* Li₅Al₆H₂F₂ (space group R3̄m): r²SCAN+rVV10 degree of current spin polarization (negative when minority-spin dominated) 0.0 %, rms electron velocity at the Fermi level 9.83 10⁵ m/s, product of bulk resistivity and electron mean free path 17.0 10⁻¹⁶ Ω m², ρ0λ along the optimal transport axis 11.3 10⁻¹⁶ Ω m², ωp (maximum over directions) 6.94 eV, ħω_p,max − ħω_p,min 6.82 eV
* Ni3Ti-type TiPd₃: DFT-r2SCAN degree of current spin polarization (negative when minority-spin dominated) 0.0 %, lowest plasma frequency ωp along any direction 2.27 eV, ωp (maximum over directions) 2.59 eV, product of bulk resistivity and electron mean free path 37.1 10⁻¹⁶ Ω m², ρ0λ along the optimal transport axis 27.3 10⁻¹⁶ Ω m², ρλ along the worst axis 45.1 10⁻¹⁶ Ω m²
* MgCoGe (space group P4/nmm): DFT-r2SCAN degree of current spin polarization (negative when minority-spin dominated) 0.0 %, lowest plasma frequency ωp along any direction 4.40 eV, ωp (maximum over directions) 4.81 eV, product of bulk resistivity and electron mean free path 13.4 10⁻¹⁶ Ω m², ρ0λ along the optimal transport axis 12.2 10⁻¹⁶ Ω m², ρλ along the worst axis 14.1 10⁻¹⁶ Ω m²
* Ba₆AgInN₂ (space group P6̄m2): DFT-r2SCAN degree of current spin polarization (negative when minority-spin dominated) 0.0 %, lowest plasma frequency ωp along any direction 1.15 eV, ωp (maximum over directions) 2.28 eV, product of bulk resistivity and electron mean free path 38.3 10⁻¹⁶ Ω m², ρ0λ along the optimal transport axis 29.8 10⁻¹⁶ Ω m², ρλ along the worst axis 88.5 10⁻¹⁶ Ω m²
* Li13Pb3 (space group R-3m): DFT-r2SCAN degree of current spin polarization (negative when minority-spin dominated) 0.0 %, lowest plasma frequency ωp along any direction 2.61 eV, ωp (maximum over directions) 3.42 eV, product of bulk resistivity and electron mean free path 27.3 10⁻¹⁶ Ω m², ρ0λ along the optimal transport axis 24.2 10⁻¹⁶ Ω m², ρλ along the worst axis 37.0 10⁻¹⁶ Ω m²
* InNb₆S₈ (space group P3̄): r²SCAN+rVV10 degree of current spin polarization (negative when minority-spin dominated) 0.0 %, rms electron velocity at the Fermi level 4.98 10⁵ m/s, lowest plasma frequency ωp along any direction 0.61 eV, product of bulk resistivity and electron mean free path 38.0 10⁻¹⁶ Ω m², ρ0λ along the optimal transport axis 13.3 10⁻¹⁶ Ω m², ρλ along the worst axis 552.5 10⁻¹⁶ Ω m²
* Y5Ga3 (space group P63/mcm): DFT-r2SCAN degree of current spin polarization (negative when minority-spin dominated) -4 %, lowest plasma frequency ωp along any direction 1.45 eV, ωp (maximum over directions) 2.17 eV, product of bulk resistivity and electron mean free path 33.8 10⁻¹⁶ Ω m², ρ0λ along the optimal transport axis 21.7 10⁻¹⁶ Ω m², ρλ along the worst axis 47.0 10⁻¹⁶ Ω m²
* ordered Hf₀.₅Ti₀.₅Re (space group Fm3̄m): DFT-PBE degree of current spin polarization (negative when minority-spin dominated) 0.0 %
* LuYB₄ (space group P6/mmm): DFT-r2SCAN degree of current spin polarization (negative when minority-spin dominated) 0.0 %, lowest plasma frequency ωp along any direction 4.86 eV, ωp (maximum over directions) 5.57 eV, product of bulk resistivity and electron mean free path 11.9 10⁻¹⁶ Ω m², ρ0λ along the optimal transport axis 10.7 10⁻¹⁶ Ω m², ρλ along the worst axis 15.2 10⁻¹⁶ Ω m²
* La₃Pt (space group Pnma): DFT-r2SCAN degree of current spin polarization (negative when minority-spin dominated) 0.0 %, lowest plasma frequency ωp along any direction 1.96 eV, ωp (maximum over directions) 2.04 eV, product of bulk resistivity and electron mean free path 32.5 10⁻¹⁶ Ω m², ρ0λ along the optimal transport axis 31.3 10⁻¹⁶ Ω m², ρλ along the worst axis 34.1 10⁻¹⁶ Ω m²
* LiNiRuGe (space group P4₂/mmc): DFT-r2SCAN degree of current spin polarization (negative when minority-spin dominated) 0.0 %, lowest plasma frequency ωp along any direction 3.96 eV, ωp (maximum over directions) 5.55 eV, product of bulk resistivity and electron mean free path 11.6 10⁻¹⁶ Ω m², ρ0λ along the optimal transport axis 10.1 10⁻¹⁶ Ω m², ρλ along the worst axis 16.6 10⁻¹⁶ Ω m²
* Li₅Al₆H₅ (space group I4/mmm): r²SCAN+rVV10 degree of current spin polarization (negative when minority-spin dominated) 0.0 %, rms electron velocity at the Fermi level 12.02 10⁵ m/s, lowest plasma frequency ωp along any direction 0.25 eV, product of bulk resistivity and electron mean free path 12.6 10⁻¹⁶ Ω m², ρ0λ along the optimal transport axis 8.4 10⁻¹⁶ Ω m², ωp (maximum over directions) 8.71 eV